Pb₄STeSe₂ (P4/mmm)
functional: GFN1-xTB (tight binding)
energy of mixing from Pb4STe3 and Pb4SSe3 in the P4/mmm structure: 7.095 meV/atom